HSE06 on r2SCAN geometries predicts that carbon-doped GaAs (F-43m) with a dopant concentration of 6.9×10²⁰ atoms/cm³ (3.12% of the gallium replaced) (neutral dopants in a periodic supercell, undoped r2SCAN lattice parameters, without SOC) (remark: not checked against measurements; its carriers are neither clearly free nor bound; the conduction band edge is ill-defined) has a shift on doping of the lowest level into which the conduction band edge splits of -0.789 eV, a spectral weight of the lowest level into which the conduction band edge splits of 34 %, a shift on doping of the second-lowest level into which the conduction band edge splits of 0.173 eV and a spectral weight of the second-lowest level into which the conduction band edge splits of 57 %.
TASK on r2SCAN geometries predicts that Ge (Fd-3m) with Al on 3.12% of the Ge sites (1.4×10²¹ cm⁻³) (periodic array of neutral dopants, at the undoped r2SCAN lattice, no spin-orbit coupling, conduction band edge taken at L) (remark: not checked against measurements) has a shift on doping of the lowest level into which the conduction band edge splits of 0.061 eV, a spectral weight of the lowest level into which the conduction band edge splits of 74 %, a shift on doping of the second-lowest level into which the conduction band edge splits of 0.463 eV and a spectral weight of the second-lowest level into which the conduction band edge splits of 19 %.
TASK on r2SCAN geometries gives P42/mnm SnO2 with [Nb_Sn] = 1.7×10²¹ cm⁻³ (6.25% of Sn sites) (neutral dopants in a periodic supercell, undoped r2SCAN lattice parameters, without SOC) (remark: not checked against measurements; dopant states pin the Fermi level, so the carrier count is an estimate) a shift on doping of the lowest level into which the conduction band edge splits (majority spin) of 0.191 eV, a spectral weight of the lowest level into which the conduction band edge splits (majority spin) of 80 %, a shift on doping of the second-lowest level into which the conduction band edge splits (majority spin) of 0.400 eV and a spectral weight of the second-lowest level into which the conduction band edge splits (majority spin) of 12 %.
LAK on r2SCAN geometries predicts that Te-substituted 3C-SiC (F-43m) at a doping level of 1.8×10²¹ atoms/cm³ (3.7% of C lattice positions) (neutral dopants in a periodic supercell, undoped r2SCAN lattice parameters, without SOC) (remark: not checked against measurements; its carriers just fill a band of the ordered array, and might be free in a random alloy) has a shift on doping of the lowest level into which the conduction band edge splits of -0.491 eV, a spectral weight of the lowest level into which the conduction band edge splits of 89 %, a shift on doping of the second-lowest level into which the conduction band edge splits of 2.037 eV and a spectral weight of the second-lowest level into which the conduction band edge splits of 8 %.